Simulation summary

dimorphite (As4S3) in Pnma, -1% biaxial strain in the (001) plane
functional: SCAN
electron effective mass m*: 1.08 m_0

Hf2TiSiO8 in P2/m
functional: MS-B86bl
remark: doubtful
electron effective mass m*: 1.29 m_0